Simulation summary

substitutional Co on the Al site at the Σ3 (111)[1-10] symmetric tilt grain boundary of CsCl-type IrAl, areal solute density 1/0.62 nm⁻² by RPBE (remark: not checked against measurements) → E_seg at the most stable segregation site, relative to a substitutional site in bulk IrAl (negative if bound) 0.31 eV